PBEsol on HSE06 geometries gives the (Ca_Ga–S_N) defect complex in wurtzite GaN (space group P63mc) (charge +1, spin 1/2, about Cs symmetry, nucleus: Ga with 4 N at 1.92 to 1.95 Å, 1.95 Å from the atom with the most spin, mean of 2 alike) (remark: the isotropic part lacks core polarization) an isotropic hf interaction constant a of ⁶⁹Ga of -58.8 MHz and a ⁶⁹Ga anisotropic hyperfine parameter b (A∥ = a + 2b) of 2.24 MHz.